First-principles data

When H_i defect in amorphous In-Ga-Zn oxide, cation ratio In:Ga:Zn = 1:2:1 (number of atoms: 171, sample index: 6) is calculated with DD-PBE0 (remark: a learned potential made the glass; the activation energy is too high, to judge by measurements), the long-range migration enthalpy E_m from the ground-state site, q = +1 is 1.00 eV.

We ran HISS on H_i defect in amorphous In-Hf-Zn oxide, cation ratio In:Hf:Zn = 3:1:2 (number of atoms: 145, sample index: 5) (remark: a learned potential made the glass; the activation energy is too high, to judge by measurements on In-Ga-Zn oxides) and found that its long-range migration enthalpy E_m from the ground-state site, q = +1 is 1.33 eV.

When interstitial H in non-crystalline Sn-Zn oxide of metal ratio Sn:Zn = 1:2 (number of atoms: 154, sample index: 5) is calculated with HISS (remark: a learned potential made the glass; the activation energy is too high, to judge by measurements on In-Ga-Zn oxides), the long-range migration enthalpy E_m from the ground-state site, q = +1 is 1.27 eV.

When interstitial H in amorphous SnO2 (mean over samples) is calculated with HSE06 (relaxed in HSE06) (remark: a learned potential made the glass; the activation energy is too high, to judge by measurements on In-Ga-Zn oxides), the long-range migration enthalpy E_m from the ground-state site, q = +1 is 1.32 eV.

When vacant O site in amorphous In–Ga–Zn oxide (In:Ga:Zn = 10:1:1) (number of atoms: 177, sample index: 1) is calculated with DD-PBE0 (remark: a learned potential made the glass; not checked against measurements; a lower path may be missing), the long-range migration enthalpy E_m from the ground-state site, q = +2 is 1.77 eV.

When interstitial H in non-crystalline In-Hf oxide of metal ratio In:Hf = 5:1 (number of atoms: 155, sample index: 3) is calculated with HSE06 (relaxed in HSE06) (remark: a learned potential made the glass; the activation energy is too high, to judge by measurements on In-Ga-Zn oxides), the long-range migration enthalpy E_m from the ground-state site, q = +1 is 1.25 eV.

We ran HISS on interstitial H in non-crystalline In-W oxide of metal ratio In:W = 14:1 (number of atoms: 156, sample index: 2) (remark: a learned potential made the glass; the activation energy is too high, to judge by measurements on In-Ga-Zn oxides) and found that its long-range migration enthalpy E_m from the ground-state site, q = +1 is 1.15 eV.

When interstitial H in amorphous In-Si oxide (In:Si = 5:1) (155-atom sample no. 5) is calculated with DFT (r2SCAN) (remark: a learned potential made the glass; the activation energy is too high, to judge by measurements on In-Ga-Zn oxides), the long-range migration enthalpy E_m from the ground-state site, q = +1 is 1.24 eV.

We ran HISS on H_i defect in amorphous In-Ga-Zn oxide, cation ratio In:Ga:Zn = 2:2:1 (number of atoms: 168, sample index: 7) (remark: a learned potential made the glass; the activation energy is too high, to judge by measurements) and found that its long-range migration enthalpy E_m from the ground-state site, q = +1 is 1.25 eV.

We ran DD-PBE0 on interstitial H in amorphous In-Ge oxide (In:Ge = 5:1) (155-atom sample no. 1) (remark: a learned potential made the glass; the activation energy is too high, to judge by measurements on In-Ga-Zn oxides) and found that its long-range migration enthalpy E_m from the ground-state site, q = +1 is 0.93 eV.

When vacant O site in amorphous In–Ga–Zn oxide (In:Ga:Zn = 3:1:1) (number of atoms: 168, sample index: 7) is calculated with HSE06 (relaxed in HSE06) (remark: a learned potential made the glass; not checked against measurements; the highest saddle's energy is only estimated; corrected for the glass's own relaxation), the long-range migration enthalpy E_m from the ground-state site, q = +2 is 1.13 eV.

We ran hybrid DFT (HSE06) on H_i defect in amorphous In-Ga-Zn oxide, cation ratio In:Ga:Zn = 5:1:3 (number of atoms: 168, sample index: 4) (remark: a learned potential made the glass; the activation energy is too high, to judge by measurements) and found that its long-range migration enthalpy E_m from the ground-state site, q = +1 is 1.19 eV.